DFT results

ScAlP₂ (P3m1), external pressure of 4 GPa by PBE → lattice constant a 3.962 Å, lattice constant c 6.573 Å, density 2.488 g/cm³, mean distance to the nearest neighbour 2.392 Å
BaSr₂Ru₃O₉ (P4/mmm) by PBEsol → density of states within about 0.4 eV of the Fermi level 0.586 states/eV per atom, spin polarisation near the Fermi level 0.06 %, largest spin moment on one atom 1.243 μB
Ga₆AlAs₆Sb (Cm), ε_biax = -0.8% in the (001) plane by PBEsol → lattice constant a 13.37 Å, lattice constant b 4.039 Å, lattice constant c 12.28 Å, density 5.118 g/cm³, mean distance to the nearest neighbour 2.466 Å, shortest distance from Ga to its first shell of neighbours 2.444 Å
Fe2Pt3Co3 (P4mm), +1.6% biaxial strain in the (001) plane by MACE-MPA-0 (machine-learned potential) → volume 13.4 Å³ per atom
MoW₃Te₈ (Imm2) by rev-vdW-DF2 → formation energy -0.10 eV per atom
KLaTi2O6 (Amm2), +3% uniaxial strain along [100] by PBEsol → lattice constant a 8.039 Å, lattice constant b 5.450 Å, lattice constant c 5.450 Å, density 5.143 g/cm³, mean distance to the nearest neighbour 2.105 Å, shortest distance from Ti to its first shell of neighbours 1.940 Å
CoFe2 (Fmmm) by AM05 → magnetic moment 2.24 μB per atom
TiVCN (P4/mmm) by AM05 (remark: doubtful: it includes the strain energy of another functional's geometry) → formation energy -1.14 eV per atom
RuNbO₄ (Cmmm), lattice parameters set to VNbO₄ values by PBE → density of states at the Fermi level 0.484 states/eV per atom, spin polarisation near the Fermi level -28.41 %, largest spin moment on one atom 0.779 μB
half-Heusler MnPdSb (F-43m), spins antiparallel between neighbouring (111) planes by PBE → density 7.757 g/cm³, mean distance to the nearest neighbour 2.700 Å
LaMn3Si2 (P6/mmm) by PBEsol → formation energy -0.40 eV per atom
Na₃LiS₄ (P-3m1) by HSE06@PBE → calculated smallest direct gap 2.415 eV
Ce₂TiO₆ (P-3m1) by SevenNet-l3i5 (machine-learned potential) (remark: without LO-TO splitting) → highest zone-center phonon 602 cm⁻¹
hexagonal Gd2O3 (P-3m1), -1% biaxial strain in the (0001) plane by PBEsol → lattice constant a 3.668 Å, lattice constant c 5.902 Å, density 8.751 g/cm³, mean distance to the nearest neighbour 2.285 Å, shortest distance from O to its first shell of neighbours 2.213 Å, longest distance from O to its first shell of neighbours 2.572 Å; vs observed: unstrained Gd2O3 (body-centred cubic, Ia-3): density = 7.407 g/cm³ (288 K)
Sc₂Nb₂AuAg (P1), P1 configuration by optB86b-vdW (remark: doubtful: it includes the strain energy of another functional's geometry) → formation energy -0.12 eV per atom
InAlO₃ (R-3c) by PBE+D3(BJ) (remark: without LO-TO splitting) → highest zone-center phonon 705 cm⁻¹
MoSeTe (R3m), ε_biax = +1.2% in the (0001) plane by LDA (remark: without LO-TO splitting) → highest zone-center phonon 318 cm⁻¹
WCu5 (P6322), at 6 GPa by r2SCAN → calculated band gap 0.00 eV
elemental iron (Im-3m) by RPBE → density of states within about 0.2 eV of the Fermi level 1.002 states/eV per atom, mean Fermi velocity 3.722 10⁵ m/s, spin polarisation near the Fermi level 40.54 %, largest spin moment on one atom 2.297 μB; vs observed: ordered moment = 2.2 μB (for Fe, polarized neutron diffraction)
Si₃GeSn₂ (I-4m2), external pressure of 3 GPa by GW (G0W0@PBE) → calculated smallest direct gap 0.771 eV
Hg₇Se₂Te₅ (R3m) by Stillinger-Weber (force field) → lowest optical phonon at the zone centre (negative if imaginary) 16.44 cm⁻¹
Pb₂NbZrO₆ (Fm-3m) by PBE → formation energy -2.19 eV per atom
ThP₂C (R-3m) by MACE-MPA-0 (machine-learned potential) → formation energy -0.17 eV per atom
In3GaSe3S, sheet, -0.75% biaxial strain in its plane by PBE → electron affinity 4.20 eV